Computed values

| compound | space group | system | method | remark | result |
|---|---|---|---|---|---|
| NiAl(110) (clean surface) | - | Al atom (bonded to 3 Cl, and to Ni of the surface) of intact adsorbed AlCl3, coverage = 1.08/nm2 | r²SCAN on r²SCAN+rVV10 geometries | - | Bader charge of Al (ground state) 2.23 e; Bader charge of Al (with the core hole, counting its charge) 1.64 e; adsorbate's gain of Bader electrons with the core hole (which overstates the charge transfer) 1.27 |
| 3C-carborundum | - | Ga substituting for C | DFT-HSE06 | not checked against measurements | zero phonon line (hole capture at charge -1) 1.65 eV; relaxation energy (hole capture at charge -1) 0.35 eV; mean phonon energy (hole capture at charge -1) 80 meV; lower bound on the Huang Rhys factor (hole capture at charge -1) 4.3; classical barrier to nonradiative capture (hole capture at charge -1) 1.21 eV; emission peak if radiative (hole capture at charge -1) 1.30 eV |
| In-Zn-O in the amorphous phase (In:Zn at. ratio 1:3) | - | H atom (neighbours Zn at 1.76 Å (which has 4 O), Zn at 1.80 Å (4 O); nearest O at 2.29 and 2.41 Å) with the most spin in its sphere at interstitial H (charge 0; as H on metal; nearest metals Zn at 1.8 Å, Zn at 1.8 Å, Zn at 2.4 Å, Zn at 3.0 Å and Zn at 3.1 Å) | HSE06 on r²SCAN geometries | a learned potential made the glass; the structure isn't a minimum in HSE06; this form is never the stable one in HSE06 | isotropic ¹H hyperfine coupling 808 MHz; principal ¹H hyperfine value (smallest in size) 804 MHz; principal ¹H hyperfine value (middle in size) 807 MHz; principal ¹H hyperfine value (largest in size) 813 MHz |
| Si (elemental silicon) | - | Sn–Cu complex (Sn_Si–Cu_i), charge +1, atom: Sn with 4 Si at 2.53 to 2.59 Å and 1 Cu at 2.77 Å, part of the defect | PBEsol ΔSCF on r²SCAN geometries | such values missed their lab check, which had only other elements; one k-point can split like atoms by about 0.3 eV | core-level Sn 3d binding-energy shift (relative to Sn on Si's site at charge 0) 0.41 eV |
| Mo(C6H6)2 on Si-terminated Mo3Si(110) | - | - | optB88-vdW//rev-vdW-DF2 | the same calculation in rev-vdW-DF2 missed its lab check | adsorption energy (negative if bound) -1.10 eV; formation energy (against Mo(s), CH4(g) and H2(g)) 13.05 eV |
| low-density a-InGaZnO4 (ρ = 4.75 g/cm³) | - | O atom (neighbours Ga at 1.82 Å (which has 4 O), Ga at 1.83 Å (4 O); 3.11 Å from the defect) at an O vacancy (charge 0; the missing O was bonded to 2 In, 1 Ga and 1 Zn; nearest metals Ga at 2.0 Å, Zn at 2.5 Å, In at 2.6 Å, In at 2.9 Å and Zn at 3.3 Å) | HSE06 on r²SCAN geometries | such values missed their lab check; a learned potential made the glass | quadrupole coupling C_Q of ¹⁷O -5.91 MHz; field-gradient asymmetry η 0.55 |
| non-polar Pbcn phase of HfO2 with 3.12% of the cations replaced by Al and 3.12% by Ta | - | fully relaxed Hf30AlTaO64 supercell, one special quasi-random structure | DFT (LDA) | not checked against measurements | shortest edge of the pseudocubic cell 4.865 Å; middle edge of the pseudocubic cell 5.126 Å; longest edge of the pseudocubic cell 5.623 Å |
| gaseous YO | - | name: yttrium monoxide | binary-encounter-Bethe (BEB) theory on Hartree-Fock orbitals with an ωB97M-V threshold | not checked against measurements; Hartree-Fock's electronic state may differ from DFT's | total electron-impact ionization cross section at 8 eV 0.945 Å²; total electron-impact ionization cross section at 10 eV 1.72 Å²; total electron-impact ionization cross section at 12 eV 2.51 Å²; total electron-impact ionization cross section at 15 eV 3.73 Å²; total electron-impact ionization cross section at 20 eV 5.07 Å²; total electron-impact ionization cross section at 30 eV 6.32 Å² |
| Cu2O(100) with a bridging OH density of 5.6 nm⁻², as a model of the native oxide on Cu | - | reaction Ru(cymene)(chd) → C16H21Ru* + H* (by C-H scission; Ru(cymene)(chd) = (1,3-cyclohexadiene)(p-cymene)ruthenium), cell footprint 1.43 nm² | r²SCAN+rVV10 | this method missed its lab check on barriers; a lower path may exist | transition-state energy (relative to the separated reactants) 0.26 eV |
| amorphous oxide with a metal composition of In:Ga:Zn = 1:1:4 | - | Zn atom (bonded to 4 O at 1.95 to 1.99 Å) (the higher in coupling of 2 such), no defects, quench #1 | LAK on r²SCAN geometries | such values missed their lab check; a learned potential made the glass | quadrupole coupling C_Q of ⁶⁷Zn 2.9 MHz |
| β-trisilicon tetranitride | P63/m, hexagonal | B–C complex (B_Si–C_N), charge +2, C1 symmetry, local vibrational mode: the 3rd highest of 3 | RPBE at r²SCAN's lattice | may lie within the host's longitudinal optical band | harmonic wavenumber 1136 cm-1 |
| AlH(N(CH3)2)* on Al-terminated Al3Ta(110) | - | - | optB88-vdW//rev-vdW-DF2 | the same calculation in rev-vdW-DF2 missed its lab check | formation energy (against Al(s), CH4(g), NH3(g) and H2(g)) 0.36 eV |
| Ag adatom on suspended graphene containing a divacancy (DV) | - | - | r²SCAN+rVV10 | this method missed its lab check | binding energy (at its deepest site, against the free atom, positive if bound) 3.09 eV; energy relative to the free atom (at the transition state for passing through) -0.98 eV; energy relative to bulk Ag (at its deepest site) 0.07 eV; energy relative to bulk Ag (at the transition state for passing through) 2.19 eV; energy relative to an adatom on the pristine sheet (at its deepest site) -2.82 eV; energy relative to an adatom on the pristine sheet (at the transition state for passing through) -0.70 eV |
| Si0.5Ge0.5(100)-(2×1), with one H on each dimer atom | - | reaction BuSH → SBu* + H* (by S-H scission, opening one of the surface's Si-Ge bonds; BuSH = butanethiol), 1.22 nm² cell, gas at 10 Pa | transition-state theory on r²SCAN+rVV10 | this method missed its lab check on sticking probabilities; a higher saddle may lie on the way; one random arrangement of the alloy; the product can fall back, so it assumes a further step that takes 1 s; the saddle covers only part of the step | log10 of the net rate per site in s⁻¹, ignoring competing reactions (150 °C) -11.0; log10 of the net rate per site in s⁻¹, ignoring competing reactions (250 °C) -9.1; log10 of the net rate per site in s⁻¹, ignoring competing reactions (350 °C) -8.3; log10 of the net rate per site in s⁻¹, ignoring competing reactions (450 °C) -8.9 |
| amorphous SiO2 with a surface OH density of 4.1 nm⁻² | - | etch step (*O)2SiCl2 + HCl(g) + H2O(g) → (*O)SiCl3 + *OH + H2O(g) (HCl breaking the Si-O back bond, with H2O as the proton's relay; once the site has reacted with 1 HCl), reacting Si: initial d(Si-O) = 1.60, 1.61 Å, d(Si-Cl) = 2.02, 2.04 Å, 1.61 Å bond broken, 1.45 nm² supercell | transition-state theory on RPBE//r²SCAN+rVV10 | r2SCAN+rVV10 missed its lab check on barriers; one patch of a glass that a learned potential made; one site of one small amorphous model; the products lie above the transition state; the surface is metastable, as it has a lower form | log10 of the rate constant of crossing the barrier in s⁻¹ (from the adsorbed state, 25 °C) -9.5; log10 of the rate constant of crossing the barrier in s⁻¹ (from the adsorbed state, 250 °C) -0.4; log10 of the rate constant of crossing the barrier in s⁻¹ (from the adsorbed state, 600 °C) 4.4 |
| the aqueous cleavage of the Zr-O bond of Zr(OH)3-OZr(OH)3 (a cluster model of ZrO2) by HF2⁻ | - | 3 further explicit waters, etchant at 1 mol/L, a path on which the metal first binds the new group | ωB97M-V/SMD//B3LYP-D4 | this method missed its lab check; includes the metal's uptake of water; the metal may hold too few waters; forms with a further bridge, which can be much lower, were left out | Gibbs energy of the reactant complex relative to the separated reactants (25 °C) -26.6 kJ/mol; Gibbs energy of the first transition state relative to the separated reactants (Zr-F forms, 25 °C) -13.3 kJ/mol; Gibbs energy of the first intermediate relative to the separated reactants (with the bond whole and a new group other than water on the metal, 25 °C) -97.1 kJ/mol; Gibbs energy of the second transition state relative to the separated reactants (Zr-F forms, 25 °C) -52.6 kJ/mol; Gibbs energy of the second intermediate relative to the separated reactants (with the bond whole and a new group other than water on the metal, 25 °C) -123.6 kJ/mol; Gibbs energy of the third transition state relative to the separated reactants (2 H transfers, 25 °C) -84.9 kJ/mol |